Formula; Case; Theory; Remark; Result
HfO2:Ce (Pca2₁, Ce on 6.25% of cation sites); film orientation (111), biaxial strain 0%, alloy model: one Hf30Ce2O64 SQS, domain state: single, tensor axes: 1 = long axis, 3 = P direction from the fluorite reference; DFT (r2SCAN); not checked against measurements; "elastic constant C11 370 GPa; elastic constant C22 406 GPa; elastic constant C33 400 GPa; elastic constant C23 135 GPa; elastic constant C13 111 GPa; elastic constant C12 145 GPa"
w-Al0.75Sc0.25N:Ga with Ga at 8.33% of cation sites; (0001) film, 0% epitaxial strain, one Al32Sc12Ga4N48 SQS supercell, single-domain state; DFT (PBEsol); not checked against measurements; "elastic constant C11 309 GPa; elastic constant C12 144 GPa; elastic constant C13 126 GPa; elastic constant C33 232 GPa; elastic constant C44 95 GPa"
polar o-ZrO2 with 9.38% of the cations replaced by Co and 4.69% of the O sites left vacant as compensation; mechanically free, single Zr29Co3O61 SQS, monodomain, long axis as 1, polarization as 3, sign of P taken from the fluorite reference; DFT (PBEsol); "not checked against measurements; the gap is narrow, which makes responses unsure"; "elastic constant C11 313 GPa; elastic constant C22 333 GPa; elastic constant C33 337 GPa; elastic constant C23 133 GPa; elastic constant C13 118 GPa; elastic constant C12 139 GPa"
polar orthorhombic (Pca21) Hf0.5Zr0.5O2 with Er on 6.25% of the cation sites and compensating vacancies on 1.56% of the O sites; (111) film at 0% biaxial strain, one quasi-random Hf15Zr15Er2O63 cell, single domain, axis 1 the long one and 3 along the polarization as counted from fluorite; DFT (PBEsol); not checked against measurements; "elastic constant C11 362 GPa; elastic constant C22 373 GPa; elastic constant C33 370 GPa; elastic constant C23 127 GPa; elastic constant C13 116 GPa; elastic constant C12 147 GPa"
Hf0.5Zr0.5O2:Ge (Pca2₁, Ge on 6.25% of cation sites); film orientation (001), biaxial strain -1%, alloy model: one Hf15Zr15Ge2O64 SQS, domain state: single, tensor axes: 1 = long axis, 3 = P direction from the fluorite reference; r2SCAN+rVV10; not checked against measurements; "elastic constant C11 370 GPa; elastic constant C22 397 GPa; elastic constant C33 407 GPa; elastic constant C23 141 GPa; elastic constant C13 111 GPa; elastic constant C12 152 GPa"
wz-AlN:Zn,V with 16.7% Zn and 8.33% V as percentages of all cation sites; stress-free, Al36Zn8V4N48 SQS supercell, one configuration, monodomain; DFT-LDA; "not checked against measurements; the gap is narrow, which makes responses unsure"; "elastic constant C11 348 GPa; elastic constant C12 143 GPa; elastic constant C13 118 GPa; elastic constant C33 331 GPa; elastic constant C44 95 GPa"
wurtzite Al0.67Sc0.33N with Si on 4.17% of the cation sites and C on 4.17% of the anion sites; stress-free, one quasi-random Al30Sc16Si2C2N46 cell, single domain; DFT (r2SCAN); not checked against measurements; "elastic constant C11 314 GPa; elastic constant C12 150 GPa; elastic constant C13 128 GPa; elastic constant C33 222 GPa; elastic constant C44 104 GPa"
wurtzite Al0.75Sc0.25N co-doped with Hf on 2.08% of cation sites and C on 2.08% of anion sites; stress-free, Al35Sc12HfCN47 SQS supercell, one configuration, monodomain; DFT (r2SCAN); not checked against measurements; "elastic constant C11 327 GPa; elastic constant C12 147 GPa; elastic constant C13 127 GPa; elastic constant C33 237 GPa; elastic constant C44 106 GPa"
Y- and V-codoped o-ZrO2 (Pca2₁), Y at 3.12% and V at 3.12% of the cation sublattice; mechanically free, single Zr30YVO64 SQS, monodomain, long axis as 1, polarization as 3, sign of P taken from the fluorite reference; DFT (r2SCAN); not checked against measurements; "elastic constant C11 299 GPa; elastic constant C22 369 GPa; elastic constant C33 367 GPa; elastic constant C23 123 GPa; elastic constant C13 89 GPa; elastic constant C12 114 GPa"
wurtzite GaN with Mg on 16.7% of the cation sites and Zr on 16.7% of the cation sites; (0001) film at -2% biaxial strain, one quasi-random Ga32Mg8Zr8N48 cell, single domain; DFT-LDA; not checked against measurements; "elastic constant C11 298 GPa; elastic constant C12 152 GPa; elastic constant C13 122 GPa; elastic constant C33 287 GPa; elastic constant C44 66 GPa"
w-GaN:Sb with Sb at 4.17% of cation sites; stress-free, Ga46Sb2N48 SQS supercell, one configuration, monodomain; r2SCAN+rVV10; not checked against measurements; "elastic constant C11 340 GPa; elastic constant C12 131 GPa; elastic constant C13 99 GPa; elastic constant C33 370 GPa; elastic constant C44 90 GPa"
polar orthorhombic (Pca21) HfO2 with N on 6.25% of the anion sites and compensating vacancies on 3.12% of the O sites; stress-free, Hf32O58N4 cell, single domain, axis 1 the long one and 3 along the polarization as counted from fluorite; r2SCAN+rVV10; not checked against measurements; "elastic constant C11 382 GPa; elastic constant C22 437 GPa; elastic constant C33 433 GPa; elastic constant C23 145 GPa; elastic constant C13 116 GPa; elastic constant C12 151 GPa"
polar o-Hf0.5Zr0.5O2 with 3.12% of the cations replaced by Pb and 1.56% of the O sites left vacant as compensation; mechanically free, single Zr16Hf15PbO63 SQS, monodomain, long axis as 1, polarization as 3, sign of P taken from the fluorite reference; DFT (r2SCAN); not checked against measurements; "elastic constant C11 351 GPa; elastic constant C22 372 GPa; elastic constant C33 373 GPa; elastic constant C23 120 GPa; elastic constant C13 100 GPa; elastic constant C12 130 GPa"
wz-ZnO:Na,In with 4.17% Na and 4.17% In as percentages of all cation sites; stress-free, Zn44Na2In2O48 SQS supercell, one configuration, monodomain; hybrid DFT (HSE06); not checked against measurements; "elastic constant C11 201 GPa; elastic constant C12 115 GPa; elastic constant C13 100 GPa; elastic constant C33 198 GPa; elastic constant C44 41 GPa"
polar o-ZrO2 with 3.12% of the cations replaced by Ca and 1.56% of the O sites left vacant as compensation; film orientation (001), biaxial strain -3%, alloy model: one Zr31CaO63 SQS, domain state: single, tensor axes: 1 = long axis, 3 = P direction from the fluorite reference; DFT (r2SCAN); not checked against measurements; "elastic constant C11 436 GPa; elastic constant C22 373 GPa; elastic constant C33 413 GPa; elastic constant C23 156 GPa; elastic constant C13 142 GPa; elastic constant C12 210 GPa"
w-Al0.75Sc0.25N:Gd with Gd at 2.08% of cation sites; stress-free, Al35Sc12GdN48 SQS supercell, one configuration, monodomain; hybrid DFT (HSE06); not checked against measurements; "elastic constant C11 324 GPa; elastic constant C12 145 GPa; elastic constant C13 129 GPa; elastic constant C33 245 GPa; elastic constant C44 103 GPa"